Calculated properties

the study of a defect (r2SCAN, against HSE06's band edges) predicts that the lithium interstitial in monoclinic ScSe₂ (C2/m) has a defect formation energy at mid-gap under the most favorable growth conditions of 0.36 eV and an interstitial formation energy at mid-gap (elemental reference) of -2.03 eV.
the study of a defect (r2SCAN, against HSE06's band edges, with one trapped carrier's self-interaction removed) predicts that titanium at the silicon position in Zn₂SiO₄-I has a defect formation energy at mid-gap under the most favorable growth conditions of 0.57 eV.
the study of a defect (r2SCAN, against HSE06's band edges, with one trapped carrier's self-interaction removed) predicts that the sulfur interstitial in rhombohedral MoIn₆O₁₂ (R3̄) has a defect formation energy at mid-gap under the most favorable growth conditions of 0.29 eV and an interstitial formation energy at mid-gap (elemental reference) of 0.15 eV.
the study of a defect (r2SCAN+rVV10, against HSE06's band edges) predicts that the chlorine interstitial in monoclinic Cd₂HgTe₃ (Cc) has a defect formation energy at mid-gap under the most favorable growth conditions of 1.60 eV and an interstitial formation energy at mid-gap (elemental reference) of -0.03 eV.
the study of a defect (r2SCAN, against HSE06's band edges, with one trapped carrier's self-interaction removed) predicts that interstitial Zr in ZnTa2O6 (Pbcn) has a defect formation energy at mid-gap under the most favorable growth conditions of -2.55 eV and an interstitial formation energy at mid-gap (elemental reference) of -6.76 eV.
the study of a defect (r2SCAN, against HSE06's band edges) gives the magnesium interstitial in orthorhombic Zr₃Ca₅F₂₂ (P2₁2₁2) a defect formation energy at mid-gap under the most favorable growth conditions of -2.63 eV and an interstitial formation energy at mid-gap (elemental reference) of -3.87 eV.
the study of a defect (r2SCAN+rVV10, against HSE06's band edges) gives tin at the tellurium position in tetragonal AlCd₂AgTe₄ (I4̄2m) a defect formation energy at mid-gap under the most favorable growth conditions of 2.55 eV.
the study of a defect (r2SCAN, against HSE06's band edges) predicts that the cobalt interstitial in tetragonal BeAg₂SiS₄ (I4̄) has a defect formation energy at mid-gap under the most favorable growth conditions of 2.39 eV and an interstitial formation energy at mid-gap (elemental reference) of 1.89 eV.
the study of a defect (r2SCAN+rVV10, against HSE06's band edges, with one trapped carrier's self-interaction removed) predicts that gold at the zinc position in rhombohedral ZnMg₄Se₅ (R3m) has a defect formation energy at mid-gap under the most favorable growth conditions of 0.88 eV.
the study of a defect (r2SCAN, against HSE06's band edges) gives cadmium at the aluminum position in monoclinic Al₂Ag₂SeS₃ (C2) a defect formation energy at mid-gap under the most favorable growth conditions of 0.72 eV.
the study of a defect (r2SCAN+rVV10, against HSE06's band edges) predicts that Sn on S's site in BiS2 (C2/m) has a defect formation energy at mid-gap under the most favorable growth conditions of 2.66 eV.
the study of a defect (r2SCAN, against HSE06's band edges) predicts that oxygen at the nitrogen position in orthorhombic TaZrN₃ (Pnma) has a defect formation energy at mid-gap under the most favorable growth conditions of -0.50 eV and a formation energy of the defect on its preferred site (Fermi level at midgap, most favourable chemical potentials) of -0.50 eV.
the study of a defect (r2SCAN, against HSE06's band edges) gives the arsenic interstitial in monoclinic Ga₇ScN₈ (Cm) a defect formation energy at mid-gap under the most favorable growth conditions of 7.25 eV and an interstitial formation energy at mid-gap (elemental reference) of 6.62 eV.
the study of a defect (r2SCAN, against HSE06's band edges) predicts that the magnesium interstitial in tetragonal PbS₂ (I4/mcm) has a defect formation energy at mid-gap under the most favorable growth conditions of 2.73 eV and an interstitial formation energy at mid-gap (elemental reference) of -0.62 eV.
the study of a defect (r2SCAN, against HSE06's band edges) gives the iron interstitial in cubic Ga₅Sc₃O₁₂ (Ia3̄d) a defect formation energy at mid-gap under the most favorable growth conditions of 2.43 eV and an interstitial formation energy at mid-gap (elemental reference) of 2.43 eV.
the study of a defect (r2SCAN, against HSE06's band edges) gives the manganese interstitial in dolomite-type SrSnB₂O₆ (R3̄) a defect formation energy at mid-gap under the most favorable growth conditions of 2.51 eV and an interstitial formation energy at mid-gap (elemental reference) of 1.50 eV.